initial intermediate in aqueous-phase Sc–N bond breaking by H3PO4 in the Sc(OH)2(H2O)–NHSc(OH)2(H2O) cluster model of ScN, 3 further explicit waters, etchant at 1 mol/L, a path on which the metal first binds the new group; at this point: with the bond whole and a new group other than water on the metal | ωB97M-V/SMD//B3LYP-D4 | Sc-N Wiberg bond order (bond to the leaving group) 0.46 | IAO net charge q(Sc) of the central atom 1.34 e | IAO-derived partial atomic charge on the N being displaced -1.01 e
TS1 structure for attack of H3PO4 on Sc(OH)2(H2O)-NHSc(OH)2(H2O) (a molecular model of ScN) leading to Sc–N cleavage in water, 3 further explicit waters, etchant at 1 mol/L, a path on which the metal first binds the new group; at this point: Sc-O forms | ωB97M-V/SMD//B3LYP-D4 | Sc-N Wiberg bond order (bond to the leaving group) 0.48 | IAO net charge q(Sc) of the central atom 1.43 e | IAO-derived partial atomic charge on the N being displaced -1.02 e | Wiberg bond index of the forming Sc–O bond 0.07